{"formula": "RhCp/Rh(100)", "case": "lateral cell area: 1.16 nm²", "xc": "rev-vdW-DF2", "work function (3.4 per nm²) [eV]": 3.76, "mean Bader charge per adsorbate (3.4 per nm²) [e]": -0.02}
{"formula": "Ru2Si", "sg": "Pnma", "case": "unsupported 0.8-nm-thick nanosheet with (010) faces, made, thickness of 4 atomic planes", "xc": "PBEsol on rescaled r2SCAN geometries", "remark": "this method missed its lab check on elements' work functions", "work function [eV]": 4.88}
{"formula": "Ta2N", "sg": "P-3m1", "case": "free-standing 0.46 nm diameter [0001] nanowire, 6 atoms per repeat, as Ta4N2", "xc": "RPBE on rescaled r2SCAN geometries", "remark": "this method missed its lab check on elements' work functions", "work function [eV]": 3.14}
{"formula": "initially bare Ag(111), after adsorbing 13.9 Br per nm²", "case": "0.86 nm² cell", "xc": "rev-vdW-DF2//r2SCAN+rVV10", "remark": "a rebuilt layer, which a real surface needn't reach; r2SCAN+rVV10 missed its lab check on level shifts", "work function [eV]": 5.74, "change in work function from the unmodified surface [eV]": 1.00}
{"formula": "Re", "sg": "P63/mmc", "case": "unsupported 4.02-nm-thick nanosheet with (0001) faces, made, thickness of 18 atomic planes", "xc": "r²SCAN", "remark": "this method missed its lab check on elements' work functions", "work function [eV]": 4.96}
{"formula": "aluminum (100) surface, bare before adsorption, with 3.1 × 10¹⁴ Br atoms/cm² adsorbed", "case": "A = 1.27 nm² per surface cell", "xc": "rev-vdW-DF2//r2SCAN+rVV10", "remark": "a rebuilt layer, which a real surface needn't reach; r2SCAN+rVV10 missed its lab check on level shifts", "work function [eV]": 5.08, "change in work function from the unmodified surface [eV]": 0.64}
{"formula": "adlayer of atomic Ni on Ni/Si-terminated NiSi(010) (axes b < a < c)", "case": "lateral cell area: 1.16 nm²", "xc": "rev-vdW-DF2", "remark": "the surface itself rearranges; at best metastable in rev-vdW-DF2; lies above a mixture of thinner and denser layers in rev-vdW-DF2; may be far too high, as forms that rebuild the surface were set aside", "work function (20.8 per nm²) [eV]": 4.91, "mean Bader charge per adsorbate (20.8 per nm²) [e]": -0.15}
{"formula": "Os2Al3", "sg": "I4/mmm", "case": "unsupported 2.2-nm-thick nanosheet with (110) faces, made, thickness of 10 atomic planes", "xc": "r²SCAN", "remark": "this method missed its lab check on elements' work functions", "work function [eV]": 4.86}